Simulation summary

We ran ωB97M-V/SMD//B3LYP-D4 on OH⁻-induced Ge-H bond rupture in the GeH2(SiH3)-H cluster of SiGe, with N(CH3)4⁺, in water (reactants plus 3 explicit H2O, preformed etchant complex conc. 1 M, direct non-adduct route) (remark: this method missed its lab check) and found that its electronic energy of the reactant complex relative to the separated reactants is -23.3 kJ/mol, its electronic energy of the intermediate relative to the separated reactants (with the bond broken and a new group on the center) is 58.4 kJ/mol, its electronic energy of the second transition state relative to the separated reactants (H transfer) is 65.1 kJ/mol and its electronic energy of the product complex relative to the separated reactants is -9.5 kJ/mol.
We ran ωB97M-V/SMD//B3LYP-D4 on Ga–O scission by H3PO4(aq) in a cluster model of In, Ga, Zn or Sn oxide such as IGZO or ITO (Ga(OH)2(H2O)–OIn(OH)2(H2O)) (explicit solvation by 3 further H2O, 1 mol dm⁻³ etchant, mechanism in which the metal first coordinates the new ligand) (remark: this method missed its lab check; includes the metal's uptake of water; the metal may hold too few waters; forms with a further bridge, which can be much lower, were left out) and found that its electronic energy of the reactant complex relative to the separated reactants is -172.1 kJ/mol, its electronic energy of the first transition state relative to the separated reactants (Ga-O forms and H transfer) is -149.2 kJ/mol and its electronic energy of the product complex relative to the separated reactants is -167.4 kJ/mol.
We ran ωB97M-V/SMD//B3LYP-D4 on the aqueous cleavage of the Ge-N bond of GeF3-NH2 (a cluster model of the oxidised surface of a nitride of Ge) by H2O2 (keeping its O-O bond) (3 further explicit waters, etchant at 1 mol/L, associative path) (remark: this method missed its lab check) and found that its electronic energy of the reactant complex relative to the separated reactants is -24.8 kJ/mol, its electronic energy of the first intermediate relative to the separated reactants (adduct) is -53.2 kJ/mol, its electronic energy of the second transition state relative to the separated reactants (H transfer) is -49.0 kJ/mol, its electronic energy of the second intermediate relative to the separated reactants (adduct) is -69.3 kJ/mol, its electronic energy of the third transition state relative to the separated reactants (H transfer) is -58.6 kJ/mol and its electronic energy of the third intermediate relative to the separated reactants (adduct) is -102.5 kJ/mol.
We ran ωB97M-V/SMD//B3LYP-D4 on the wet chemical oxidation of the Si-Si bond in silicon (cluster model SiH2(OH)-SiH3) by aqueous ClO⁻ (oxidation in a single elementary step, 1 molar etchant, 3 more waters included explicitly) (remark: this method missed its lab check) and found that its electronic energy of the reactant complex relative to the separated reactants is -42.7 kJ/mol, its electronic energy of the transition state relative to the separated reactants (2 Si-O bonds form, Si-Si breaks and O-Cl breaks) is -31.7 kJ/mol and its electronic energy of the product complex relative to the separated reactants is -574.5 kJ/mol.
When the splitting of the Si–N linkage of Si(OSiH3)2(NH2)-NHSiH3 (a molecular model of silicon oxynitride) by the H2F3⁻ anion in aqueous media (associative pathway, 3 additional explicit waters, etchant concentration 1 mol/L) is calculated with ωB97M-V/SMD//B3LYP-D4 (remark: this method missed its lab check), the electronic energy of the reactant complex relative to the separated reactants is -54.5 kJ/mol, the electronic energy of the first transition state relative to the separated reactants (Si-F forms) is -57.8 kJ/mol, the electronic energy of the first intermediate relative to the separated reactants (adduct) is -119.5 kJ/mol, the electronic energy of the second transition state relative to the separated reactants (H transfer) is -93.9 kJ/mol, the electronic energy of the second intermediate relative to the separated reactants (adduct) is -99.8 kJ/mol and the electronic energy of the third transition state relative to the separated reactants (Si-F forms) is -80.7 kJ/mol.
When the hydrolytic cleavage of Si(CH3)(OH)2-OH (model cluster for low-k SiOCH) at its Si–O bond with the aid of H3PO4 in aqueous medium (associative pathway, 3 additional explicit waters, etchant concentration 1 mol/L) is calculated with ωB97M-V/SMD//B3LYP-D4 (remark: this method missed its lab check), the electronic energy of the reactant complex relative to the separated reactants is -50.1 kJ/mol, the electronic energy of the first transition state relative to the separated reactants (Si-O forms and 2 H transfers) is 14.5 kJ/mol, the electronic energy of the intermediate relative to the separated reactants (adduct) is 4.8 kJ/mol, the electronic energy of the second transition state relative to the separated reactants (Si-O breaks and 2 H transfers) is 17.5 kJ/mol and the electronic energy of the product complex relative to the separated reactants is -43.8 kJ/mol.
When the cleavage of the Si–H bond in the SiH(GeH3)(OH)–H cluster model of SiGe by OH⁻ in aqueous solution (associative pathway, 3 additional explicit waters, etchant concentration 1 mol/L) is calculated with ωB97M-V/SMD//B3LYP-D4 (remark: this method missed its lab check), the electronic energy of the reactant complex relative to the separated reactants is -74.1 kJ/mol, the electronic energy of the first transition state relative to the separated reactants (Si-O forms) is -28.1 kJ/mol, the electronic energy of the first intermediate relative to the separated reactants (adduct) is -64.2 kJ/mol, the electronic energy of the second transition state relative to the separated reactants (Si-H breaks) is -21.0 kJ/mol, the electronic energy of the second intermediate relative to the separated reactants (with the bond broken and a new group on the center) is -42.1 kJ/mol and the electronic energy of the third transition state relative to the separated reactants (H transfer) is -37.6 kJ/mol.
When the aqueous reaction of water with the Nb2O5 model cluster NbO(OH)2-ONbO(OH)2 that breaks the Nb–O bond (hydrolytic cleavage in neat water with 3 additional explicit waters) is calculated with ωB97M-V/SMD//B3LYP-D4 (remark: this method missed its lab check; includes the metal's uptake of water; the metal may hold too few waters; forms with a further bridge, which can be much lower, were left out), the electronic energy of the reactant complex relative to the separated reactants is -102.8 kJ/mol, the electronic energy of the transition state relative to the separated reactants (Nb-O breaks) is -60.7 kJ/mol and the electronic energy of the product complex relative to the separated reactants is -64.5 kJ/mol.
We ran ωB97M-V/SMD//B3LYP-D4 on aqueous In-P scission with HF as the etching species (In(OH)2(H2O)-PH2 cluster for InP) (1 explicit waters added, 1 mol/L etchant, incoming group attaches to the metal first) (remark: this method missed its lab check; includes the metal's uptake of water; the metal may hold too few waters) and found that its electronic energy of the reactant complex relative to the separated reactants is -67.9 kJ/mol, its electronic energy of the first transition state relative to the separated reactants (H transfer) is 26.2 kJ/mol, its electronic energy of the first intermediate relative to the separated reactants (with the bond whole and no new group other than water on the metal) is -20.1 kJ/mol, its electronic energy of the second transition state relative to the separated reactants (In-F forms) is 3.4 kJ/mol, its electronic energy of the second intermediate relative to the separated reactants (with the bond whole and a new group other than water on the metal) is -33.3 kJ/mol and its electronic energy of the third transition state relative to the separated reactants (In-P breaks) is -29.0 kJ/mol.
We ran ωB97M-V/SMD//B3LYP-D4 on the aqueous cleavage of the Ti-O bond of TiF3-OTi(OH)3 (a cluster model of TiO2) by acid hydrolysis with H3O⁺ (3 further explicit waters, etchant at 1 mol/L, hydrolysis) (remark: this method missed its lab check; includes the metal's uptake of water; the metal may hold too few waters; forms with a further bridge, which can be much lower, were left out) and found that its electronic energy of the reactant complex relative to the separated reactants is -136.4 kJ/mol, its electronic energy of the transition state relative to the separated reactants (Ti-O breaks) is -75.3 kJ/mol and its electronic energy of the product complex relative to the separated reactants is -86.1 kJ/mol.
We ran ωB97M-V/SMD//B3LYP-D4 on the cleavage of the Si–O bond by aqueous HF2⁻ in the Si(OH)3-OSi(OSiH3)3 cluster model of SiO2 (associative pathway, 3 additional explicit waters, etchant concentration 1 mol/L) (remark: this method missed its lab check) and found that its electronic energy of the reactant complex relative to the separated reactants is -62.1 kJ/mol, its electronic energy of the first transition state relative to the separated reactants (Si-F forms and H transfer) is -41.9 kJ/mol, its electronic energy of the first intermediate relative to the separated reactants (adduct) is -61.0 kJ/mol, its electronic energy of the second transition state relative to the separated reactants (H transfer) is -50.0 kJ/mol, its electronic energy of the second intermediate relative to the separated reactants (adduct) is -55.4 kJ/mol and its electronic energy of the third transition state relative to the separated reactants (Si-O breaks) is -41.5 kJ/mol.
When the splitting of the Si–Si linkage of SiH3-SiH3 (a cluster representing silicon) by HF dissolved in water (with 1 more explicit water and 1 M etchant, direct path bypassing any adduct) is calculated with ωB97M-V/SMD//B3LYP-D4 (remark: this method missed its lab check), the electronic energy of the reactant complex relative to the separated reactants is -8.4 kJ/mol and the electronic energy of the product complex relative to the separated reactants is -103.8 kJ/mol.